r²SCAN+rVV10 run on ZrCp(NMe2)3 adsorbed on bare Si0.5Ge0.5(100), with buckled dimers (p(2×2)), intact molecule, surface coverage 0.82 nm^-2 (remark: partly dissociated, with a bond stretched by over 18%; one random arrangement of the alloy) finished: surface deformation energy = 0.96 eV, ΔE_def of the adsorbate = 3.00 eV, E_int between the deformed adsorbate and surface = -7.24 eV, adsorption energy contribution from nonlocal vdW correlation = -0.93 eV
r²SCAN+rVV10 run on Zr(NEtMe)4 adsorbed on hydroxylated wurtzite ZnO(0001), with 5.6 bridging OH per nm², coverage 0.69 per nm², intact (remark: partly dissociated, with a bond stretched by over 18%; the slab has an unscreened polarization field; a bond of the surface opens) finished: surface deformation energy = 1.82 eV, ΔE_def of the adsorbate = 2.49 eV, E_int between the deformed adsorbate and surface = -7.11 eV, adsorption energy contribution from nonlocal vdW correlation = -1.08 eV
r²SCAN+rVV10 run on Ta(110) with adsorbed N2H4 and no other surface species or termination layer, intact molecule, surface coverage 0.81 nm^-2 finished: surface deformation energy = 0.20 eV, ΔE_def of the adsorbate = 0.23 eV, E_int between the deformed adsorbate and surface = -2.32 eV, adsorption energy contribution from nonlocal vdW correlation = -0.27 eV, ZPE change on adsorption = 0.07 eV, highest adsorbate harmonic frequency = 3453 1/cm
r²SCAN+rVV10 run on WCl5 on a free-standing WS2 monolayer, intact molecule, surface coverage 0.72 nm^-2 finished: surface deformation energy = 0.00 eV, ΔE_def of the adsorbate = 0.00 eV, E_int between the deformed adsorbate and surface = -0.47 eV, adsorption energy contribution from nonlocal vdW correlation = -0.36 eV, ZPE change on adsorption = 0.01 eV, highest adsorbate harmonic frequency = 421 1/cm
r²SCAN+rVV10 run on clean ZrN(100) with adsorbed CO, intact molecule, surface coverage 0.73 nm^-2 (remark: the program warned about an electronic state) finished: surface deformation energy = 0.59 eV, ΔE_def of the adsorbate = 0.31 eV, E_int between the deformed adsorbate and surface = -2.17 eV, adsorption energy contribution from nonlocal vdW correlation = -0.15 eV, ZPE change on adsorption = 0.05 eV, highest adsorbate harmonic frequency = 1633 1/cm
r²SCAN+rVV10 run on clean GaAs(110) with adsorbed RuO4, intact molecule, surface coverage 0.74 nm^-2 (remark: partly dissociated, with a bond stretched by over 18%; a bond of the surface opens) finished: surface deformation energy = 2.35 eV, ΔE_def of the adsorbate = 5.06 eV, E_int between the deformed adsorbate and surface = -10.05 eV, adsorption energy contribution from nonlocal vdW correlation = -0.40 eV, ZPE change on adsorption = 0.01 eV, highest adsorbate harmonic frequency = 995 1/cm
r²SCAN+rVV10 run on SnCl4 on the fully Si–H terminated Si(111) surface, intact molecule, surface coverage 0.87 nm^-2 finished: surface deformation energy = 0.00 eV, ΔE_def of the adsorbate = 0.00 eV, E_int between the deformed adsorbate and surface = -0.31 eV, adsorption energy contribution from nonlocal vdW correlation = -0.25 eV, ZPE change on adsorption = 0.01 eV, highest adsorbate harmonic frequency = 396 1/cm
r²SCAN+rVV10 run on CO adsorbed on bare TiC(100), coverage 0.82 per nm², intact finished: surface deformation energy = 0.63 eV, ΔE_def of the adsorbate = 0.14 eV, E_int between the deformed adsorbate and surface = -2.43 eV, adsorption energy contribution from nonlocal vdW correlation = -0.13 eV, ZPE change on adsorption = 0.10 eV, highest adsorbate harmonic frequency = 2076 1/cm
r²SCAN+rVV10 run on SiH2Cl2 adsorbed on bare α-Al2O3(1-102), coverage 0.82 per nm², intact finished: surface deformation energy = 1.43 eV, ΔE_def of the adsorbate = 3.00 eV, E_int between the deformed adsorbate and surface = -6.66 eV, adsorption energy contribution from nonlocal vdW correlation = -0.40 eV, ZPE change on adsorption = 0.06 eV, highest adsorbate harmonic frequency = 2322 1/cm
r²SCAN+rVV10 run on B2H6 on anatase TiO2(101) with a fluorinated surface of 5.2 terminal F and 5.2 bridging F per nm², intact molecule, surface coverage 0.86 nm^-2 finished: surface deformation energy = 0.00 eV, ΔE_def of the adsorbate = 0.00 eV, E_int between the deformed adsorbate and surface = -0.23 eV, adsorption energy contribution from nonlocal vdW correlation = -0.16 eV
r²SCAN+rVV10 run on iPrOH adsorbed on bare monoclinic HfO2(001), coverage 0.95 per nm², intact (remark: the surface is metastable, as it has a lower form; at best metastable, as a reacted form is lower in r2SCAN+rVV10; a bond of the surface opens) finished: surface deformation energy = 0.54 eV, ΔE_def of the adsorbate = 0.19 eV, E_int between the deformed adsorbate and surface = -3.12 eV, adsorption energy contribution from nonlocal vdW correlation = -0.38 eV
r²SCAN+rVV10 run on HBr adsorbed on hydroxylated monoclinic ZrO2(001), with 7.5 bridging OH per nm², coverage 0.93 per nm², intact (remark: at best metastable, as a reacted form is lower in r2SCAN+rVV10) finished: surface deformation energy = 0.10 eV, ΔE_def of the adsorbate = 0.03 eV, E_int between the deformed adsorbate and surface = -0.54 eV, adsorption energy contribution from nonlocal vdW correlation = -0.15 eV, ZPE change on adsorption = 0.05 eV, highest adsorbate harmonic frequency = 1996 1/cm
r²SCAN+rVV10 run on MeCpPtMe3/Ni(111), bare surface, intact molecule, surface coverage 1.20 nm^-2 (remark: partly dissociated, with a bond stretched by over 18%) finished: surface deformation energy = 0.24 eV, ΔE_def of the adsorbate = 4.52 eV, E_int between the deformed adsorbate and surface = -6.69 eV, adsorption energy contribution from nonlocal vdW correlation = -1.17 eV
r²SCAN+rVV10 run on TaF5 on NH-terminated TiN(111), with 1 ML NH in the next-layer N sites, intact molecule, surface coverage 1.08 nm^-2 (remark: an idealized termination) finished: surface deformation energy = 1.19 eV, ΔE_def of the adsorbate = 1.25 eV, E_int between the deformed adsorbate and surface = -3.83 eV, adsorption energy contribution from nonlocal vdW correlation = -0.40 eV, ZPE change on adsorption = 0.01 eV, highest adsorbate harmonic frequency = 691 1/cm
r²SCAN+rVV10 run on MgCp2 adsorbed on bare Cu2O(111), intact molecule, surface coverage 0.81 nm^-2 (remark: partly dissociated, with a bond stretched by over 18%; a bond of the surface opens) finished: surface deformation energy = 2.18 eV, ΔE_def of the adsorbate = 3.37 eV, E_int between the deformed adsorbate and surface = -8.22 eV, adsorption energy contribution from nonlocal vdW correlation = -0.75 eV
r²SCAN+rVV10 run on GaMe3 adsorbed on zinc-blende ZnS(110), with one H2S for each top Zn, a third of them split into SH and H, intact molecule, surface coverage 0.82 nm^-2 finished: surface deformation energy = 0.07 eV, ΔE_def of the adsorbate = 0.17 eV, E_int between the deformed adsorbate and surface = -1.01 eV, adsorption energy contribution from nonlocal vdW correlation = -0.31 eV
r²SCAN+rVV10 run on CoCp2 adsorbed on bare θ-TaN(0001), ending in Ta, intact molecule, surface coverage 1.12 nm^-2 (remark: partly dissociated, with a bond stretched by over 18%; the surface is metastable, as it has a lower form) finished: surface deformation energy = 0.14 eV, ΔE_def of the adsorbate = 12.92 eV, E_int between the deformed adsorbate and surface = -20.56 eV, adsorption energy contribution from nonlocal vdW correlation = -1.29 eV
r²SCAN+rVV10 run on tricarbonyl(1,3-cyclohexadiene)ruthenium adsorbed on bare W(110), intact molecule, surface coverage 0.88 nm^-2 (remark: partly dissociated, with a bond stretched by over 18%) finished: surface deformation energy = 0.63 eV, ΔE_def of the adsorbate = 7.40 eV, E_int between the deformed adsorbate and surface = -14.04 eV
r²SCAN+rVV10 run on acetylacetone (enol) adsorbed on AlN(10-10), with one F on each top Al and one H on each top N, intact molecule, surface coverage 1.08 nm^-2 finished: surface deformation energy = 0.07 eV, ΔE_def of the adsorbate = 0.03 eV, E_int between the deformed adsorbate and surface = -0.91 eV, adsorption energy contribution from nonlocal vdW correlation = -0.35 eV
r²SCAN+rVV10 run on pyridine adsorbed on GaN(0001), with three Cl for every four top Ga atoms, intact molecule, surface coverage 0.95 nm^-2 (remark: the slab has an unscreened polarization field) finished: surface deformation energy = 0.01 eV, ΔE_def of the adsorbate = 0.00 eV, E_int between the deformed adsorbate and surface = -0.40 eV, adsorption energy contribution from nonlocal vdW correlation = -0.26 eV
r²SCAN+rVV10 run on CO on the W-ended clean WC(0001) slab, intact molecule, surface coverage 1.14 nm^-2 finished: surface deformation energy = 0.11 eV, ΔE_def of the adsorbate = 0.98 eV, E_int between the deformed adsorbate and surface = -3.09 eV, adsorption energy contribution from nonlocal vdW correlation = -0.22 eV, ZPE change on adsorption = 0.05 eV, highest adsorbate harmonic frequency = 1360 1/cm
r²SCAN+rVV10 run on Cu(100) with adsorbed C2H4 and no other surface species or termination layer, intact molecule, surface coverage 0.99 nm^-2 finished: surface deformation energy = 0.09 eV, ΔE_def of the adsorbate = 0.14 eV, E_int between the deformed adsorbate and surface = -1.00 eV, adsorption energy contribution from nonlocal vdW correlation = -0.25 eV, ZPE change on adsorption = 0.03 eV, highest adsorbate harmonic frequency = 3192 1/cm
r²SCAN+rVV10 run on SiHCl3 adsorbed on α-cristobalite SiO2(101) with 4.9 F per nm², coverage 0.61 per nm², intact finished: surface deformation energy = 0.00 eV, ΔE_def of the adsorbate = 0.00 eV, E_int between the deformed adsorbate and surface = -0.37 eV, adsorption energy contribution from nonlocal vdW correlation = -0.24 eV, ZPE change on adsorption = 0.01 eV, highest adsorbate harmonic frequency = 2308 1/cm
r²SCAN+rVV10 run on Si2Cl6 adsorbed on germanium (100)-(2×1) with one OH and one H on every dimer, the OH groups lined up on the same side of the row, intact molecule, surface coverage 0.78 nm^-2 (remark: partly dissociated, with a bond stretched by over 18%) finished: surface deformation energy = 0.77 eV, ΔE_def of the adsorbate = 2.78 eV, E_int between the deformed adsorbate and surface = -4.37 eV, adsorption energy contribution from nonlocal vdW correlation = -0.56 eV